Computed values

Q: What does transition-state theory on rev-vdW-DF2//r²SCAN+rVV10 (no better than guessing on published processes) give for the initial uptake of tricarbonyl(trimethylenemethane)ruthenium after the inhibitor butanethiol (100 Pa; a layer with a one-molecule gap in each cell wherever it stays) on bare TiN(100) versus amorphous SiO2 with 4.1 OH per nm² (precursor at 10 Pa) (remark: this method missed its lab check on sticking probabilities; first steps on ideal surfaces, not a film's selectivity; one patch of a glass that a learned potential made; the reference surface relaxed to a lower form; the slab has a lower form; this approach missed its lab check on selectivity; uptake on TiN(100) is rough)?
A: The decades of uptake selectivity, TiN(100) over SiO<sub>2</sub>, at 150 °C is -27.6.